Calculated properties

Task: estimate the PySCF (B3LYP-D4) result for (HF)(H2O)2.
Answer: binding energy per monomer 26.9 kJ/mol, non-pairwise share of the interaction 16.9 % and lowest monomer removal energy 47.4 kJ/mol

Task: estimate the counterpoise-corrected MP2/CBS with CCSD(T) correction for pairs and strains result for the (HF)2(HBr)2 structure.
Answer: binding energy per monomer 14.8 kJ/mol